First-principles data

Compound  Symmetry  System  Theory  net spin magnetization integrated over the cell [Bohr magnetons]  Maximum site-projected spin moment [Bohr magnetons]
scandium orthoaluminate  R32, rhombohedral  Ti atom occupying a Sc lattice site (TiSc), 1 in every 8 substituted  DFT (PBEsol)  0.999  0.697
perovskite potassium zinc trifluoride  Pm-3m, cubic  neutral F interstitial (Fᵢ), supercell size: 35 atoms  DFT (PBEsol)  0.929  0.070
LaSc2RuO6  R3  P substituting for O (3-fold site), 1 in 24  DFT (PBE)  4.992  0.913
ordered Zr₀.₂₅Ti₀.₇₅O₂  C222, orthorhombic  neutral Ti interstitial (Tiᵢ), supercell size: 36 atoms  r2SCAN meta-GGA  2  0.433